Simulation summary

r²SCAN predicts that Ta<sub>4</sub>Os<sub>2</sub>NiPdSn<sub>4</sub> (I-4, No. 82) (+1.5% (001) biaxial strain) (remark: doubtful) has a harmonic mean of the directional hole effective masses of 0.457 mₑ.